GGA-PBEsol gives the W_Sc defect in ScGaAl [P-6m2] (1 in 12) (remark: doubtful) a substitution energy of 2.9 eV.
GGA-PBEsol predicts that a (101) slab of Rh5Al (about 11 Å thick ({331} on the underlying cubic axes), with Co for the outermost Rh) has a net moment of 0.4 μB per atom.
HSE predicts that a neutral N interstitial in CaZn4Al2 [I4/mmm] (28-atom cell) has a density of states within about 0.4 eV of the Fermi level of 0.286 states/eV per atom.
r2SCAN+D3(BJ) gives the B_N defect (next to 3 Ti and 3 Zr) in ZrTiV2N4 [R-3m] (12.5% B) a density of states within about 0.4 eV of the Fermi level of 0.576 states/eV per atom.
r²SCAN predicts that BaAg3In4 [P4/mmm] has a density of states within about 0.4 eV of the Fermi level of 0.427 states/eV per atom.
r²SCAN predicts that Mg substituting for Na in NaAgF6 [R-3] (1 in 4) has a lattice constant a of 5.032 Å, a lattice constant c of 14.32 Å, a mean distance from the doped site to its 6 nearest neighbours of 2.017 Å and a change in volume per atom of -3.441 %.
MACE-MPA-0+D3(BJ) (machine-learned potential) gives TiSnSe4 [P2/c] a bulk modulus of 32 GPa.
r2SCAN-L predicts that a 2D sheet of ScTaS4 [P2/m] (3 layers) has an ionization potential of 6.2 eV.
r²SCAN gives the V_Sn[0] defect (next to 3 Ag, 3 Pd and 6 Sn) in PdAg5Sn2 [P3m1] (32-atom cell, from the pure elements) (remark: doubtful: it includes the strain energy of another functional's geometry) a defect formation energy of -0.2 eV.
HSE predicts that the Sn_Si[0] defect (site 1 of 3) in Sn7Ge6Si3 [Pm] (32-atom cell, from the pure elements) (remark: doubtful: it includes the strain energy of another functional's geometry) has a defect formation energy of -0.1 eV.
r2SCAN-L predicts that Si substituting for As in ScPd4As2 [P42/mnm] (1 in 8) has a density of states within about 0.4 eV of the Fermi level of 0.577 states/eV per atom.
BEEF-vdW gives the P_Sb[0] defect (site 1 of 3) in Ga6PAs2Sb3 [Cm] (36-atom cell) a theoretical gap between filled and empty levels of 0.000 eV.
GGA-PBEsol gives the Pb_Ag defect in AgCu2PS4 [Pmn21] (1 in 4) a substitution energy of 1.0 eV.
LDA gives the (11-20) surface of Zn2STe [R3m] (4.0 Å film) (remark: doubtful: it includes the strain energy of another functional's geometry) a surface energy of 0.3 J/m².
PET-OMat-S (machine-learned potential) gives RhCo [P3m1] an elastic constant C44 of 77.65 GPa and a Poisson's ratio (Hill average) of 0.274.
r²SCAN gives the C_N defect (4-fold site) in LiCaMgSiN3 [C2/m] (1 in 12) a net spin moment of the cell of 1 μB and a largest spin moment on one atom of 0.377 μB.